* MoCaSiO5 (C2/c, No. 15), neutral O vacancy (site 3 of 3), 32-atom supercell: DFT-LDA (remark: doubtful: the moment doesn't fit the electron count, so bands are partly filled on this k-mesh) net spin magnetisation per cell 5.49 μ_B, largest on-site spin moment 1.074 μ_B
* NiFr2Cl6 (Fm-3m, No. 225), neutral Cl vacancy, 36-atom supercell: rMS-RPBEl net spin magnetisation per cell 1.001 μ_B, largest on-site spin moment 0.790 μ_B
* ZnTiNb2O8 (P2), In substituting for Zn, 1 in 4: r²SCAN net spin magnetisation per cell 1 μ_B, largest on-site spin moment 0.140 μ_B
* Mn2InScO6 (R3, No. 146), Ga-for-In substitution, site fraction 1/4: GGA-PBEsol net spin magnetisation per cell 32 μ_B, largest on-site spin moment 3.644 μ_B
* PtSr2H4 (I4/mmm, No. 139), Co-for-Pt substitution, site fraction 1/5: r2SCAN+rVV10 net spin magnetisation per cell 1 μ_B
* Al6In2P5As3 (P3m1, No. 156), neutral In vacancy (next to 4 P), 64-atom supercell: r²SCAN (remark: doubtful: the moment doesn't fit the electron count, so bands are partly filled on this k-mesh) net spin magnetisation per cell 1.113 μ_B, largest on-site spin moment 0.432 μ_B
* 2H-NiBaO3 (P63/mmc, No. 194), Lu-for-Ba substitution, site fraction 1/6: r2SCAN+rVV10 net spin magnetisation per cell 1 μ_B, largest on-site spin moment 0.819 μ_B
* Bi2SrO4 (C2/m, No. 12), Pd-for-Bi substitution (site 2 of 2), site fraction 1/8: r2SCAN+rVV10 net spin magnetisation per cell 1 μ_B, largest on-site spin moment 0.396 μ_B
* rutile VO2, Ag-for-vanadium substitution, site fraction 1/8: HSE net spin magnetisation per cell 4 μ_B, largest on-site spin moment 0.889 μ_B
* Ga4In4Se7Te (P1, No. 1), neutral Te-on-In antisite (site 4 of 4), 32-atom supercell: rVV10 net spin magnetisation per cell 0.999 μ_B, largest on-site spin moment 0.297 μ_B
* NiKCsC4N4 (C2/c, No. 15), neutral K vacancy, 44-atom supercell: GGA-PBEsol net spin magnetisation per cell 1 μ_B, largest on-site spin moment 0.232 μ_B
* AlCsTe2 (I4/mcm, No. 140), Ge-for-Al substitution, site fraction 1/8: GGA-PBEsol (remark: doubtful: the moment doesn't fit the electron count, so bands are partly filled on this k-mesh) net spin magnetisation per cell 0.782 μ_B, largest on-site spin moment 0.097 μ_B
* Cd2MgS3 (P3m1, No. 156), N-for-S substitution (site 1 of 6), site fraction 1/18: r²SCAN (remark: doubtful: the moment doesn't fit the electron count, so bands are partly filled on this k-mesh) net spin magnetisation per cell 0.749 μ_B, largest on-site spin moment 0.239 μ_B
* Ba4N2FBr (R-3m), O substituting for N, 1 in 8: r2SCAN+rVV10 (remark: doubtful) net spin magnetisation per cell 0.332 μ_B, largest on-site spin moment 0.010 μ_B
* Mg2SrN2 (P4mm, No. 99), neutral Sr vacancy, 30-atom supercell: r²SCAN net spin magnetisation per cell 2 μ_B, largest on-site spin moment 0.334 μ_B
* Zr2TiSiO8 (Cmm2), Nb substituting for Ti, 1 in 4: r2SCAN+D3(BJ)-ATM net spin magnetisation per cell 1 μ_B, largest on-site spin moment 0.420 μ_B
* CrCdRbCl6 (P312, No. 149), Mn-for-Cr substitution, site fraction 1/6: vdW-DF-C09 net spin magnetisation per cell 19 μ_B, largest on-site spin moment 3.624 μ_B
* rhombohedral KNbO3 (R3m), Se substituting for Nb, 1 in 9: GGA-PBEsol net spin magnetisation per cell 1 μ_B, largest on-site spin moment 0.137 μ_B
* Hg5GaMg2Te8 (I-42m, No. 121), dopants far apart: MS-PBEl (remark: doubtful) net spin magnetisation per cell 0.499 μ_B, largest on-site spin moment 0.104 μ_B
* Na2ThF6 (P321), neutral Na vacancy, 27-atom cell: r2SCAN+D3(BJ) net spin magnetisation per cell 1 μ_B, largest on-site spin moment 0.088 μ_B
* ZnSc2O4 (R3m, No. 160), neutral Sc vacancy (6-fold site), 28-atom supercell: GGA-PBEsol net spin magnetisation per cell 3 μ_B, largest on-site spin moment 0.521 μ_B
* Ga2In4P5As (Pm, No. 6), neutral Ga vacancy (next to 4 P), 24-atom supercell: r²SCAN (remark: doubtful: the moment doesn't fit the electron count, so bands are partly filled on this k-mesh) net spin magnetisation per cell 1.37 μ_B, largest on-site spin moment 0.370 μ_B
* kesterite Cu2ZnSnSe4 (I-4), Co substituting for Cu (site 1 of 2), 1 in 8: r²SCAN (remark: doubtful: the moment doesn't fit the electron count, so bands are partly filled on this k-mesh) net spin magnetisation per cell 2.427 μ_B, largest on-site spin moment 2.249 μ_B
* AgNi2AsO6 (R3), Zn substituting for Ag, 1 in 4: r²SCAN net spin magnetisation per cell 9 μ_B, largest on-site spin moment 1.605 μ_B
* Ge2PtS2Te2, neutral Ge vacancy in a sheet, 35-atom supercell: r2SCAN+D3(BJ)-ATM net spin magnetisation per cell 0.000 μ_B, largest on-site spin moment 0.000 μ_B
* gamma-GaSe (R3m, No. 160), In-for-Se substitution (site 2 of 2), site fraction 1/14: GGA-PBEsol (remark: doubtful) net spin magnetisation per cell 0.000 μ_B, largest on-site spin moment 0.000 μ_B
* cubic SnBaO3 (Pm-3m, No. 221), Mg-for-Sn substitution, site fraction 1/8: MS0 net spin magnetisation per cell 2 μ_B, largest on-site spin moment 0.170 μ_B
* wurtzite SiC, vanadium-for-Si substitution, site fraction 1/18: r²SCAN net spin magnetisation per cell 0.999 μ_B, largest on-site spin moment 0.984 μ_B
* V2CaO5 (Pmmn, No. 59), La-for-Ca substitution, site fraction 1/4: r²SCAN (remark: doubtful) net spin magnetisation per cell 0.005 μ_B, largest on-site spin moment 1.192 μ_B
* Al2ScN3 (Cm, No. 8), C-for-N substitution (site 2 of 6), 16.7% C doping: r²SCAN (remark: doubtful) net spin magnetisation per cell 0.250 μ_B, largest on-site spin moment 0.076 μ_B
* BiF3 (Pnma, No. 62), neutral interstitial H atom, 32-atom supercell: GGA-PBEsol net spin magnetisation per cell 1 μ_B, largest on-site spin moment 0.186 μ_B
* monoclinic VLaO4, Ca-for-La substitution, site fraction 1/4: AM05 (remark: doubtful) net spin magnetisation per cell 0.232 μ_B, largest on-site spin moment 0.154 μ_B